Computed values

BEEF-vdW gives PtAlO4 [Pmmm, No. 47] a formation energy of -1.40 eV per atom.

SevenNet-0 (machine-learned potential) predicts that KV2Br6 [P-31m, No. 162] has a formation energy of -1.23 eV per atom.

LDA gives Hf4O5 [I4/m, No. 87] (remark: doubtful: it includes the strain energy of another functional's geometry) a formation energy of -3.05 eV per atom.

HSE06 predicts that Pt2Ag3 [P42/m] (remark: doubtful: it includes the strain energy of another functional's geometry) has a formation energy of -0.01 eV per atom.

HSE06+D3(BJ) predicts that SnPt2STe5 [Cm, No. 8] (remark: doubtful: it includes the strain energy of another functional's geometry) has a formation energy of -0.33 eV per atom.

PBEsol predicts that CaMgSi2P4 [I-4, No. 82] has a formation energy of -0.52 eV per atom.

HSE06 predicts that PbSnSTe [Cm, No. 8] has a formation energy of -0.39 eV per atom.

PBEsol predicts that Mn2Fe5Al [I4/mmm, No. 139] has a formation energy of -0.06 eV per atom.

PBEsol gives Pd2CoNi3Sn8 [P1, No. 1] a formation energy of -0.34 eV per atom.

LDA gives Ni5GeAs2 [Immm, No. 71] (remark: doubtful: it includes the strain energy of another functional's geometry) a formation energy of -0.26 eV per atom.

PET-OMat-S (machine-learned potential) gives Ti5WGe2Si2 [Cmmm, No. 65] a formation energy of -0.38 eV per atom.

r2SCAN+D3(BJ) gives TaV3Se10 [Pm, No. 6] a formation energy of -0.43 eV per atom.